DFT results

crystal	symmetry	theory	result
InCrO4Cl	C2/m	r²SCAN + spin-orbit coupling	r²SCAN energy gap with spin-orbit interaction 2.60 eV
Rb₂Hg₂PuTe₄	C2/m	r²SCAN+rVV10	rubidium 4p occupation number per atom 6.0; band center ε_4p − E_F of occupied Rb states -12.58 eV; mercury 5d occupation number per atom 9.9; band center ε_5d − E_F of occupied Hg states -7.94 eV; plutonium 6d occupation number per atom 2.0; plutonium 5f occupation number per atom 5.6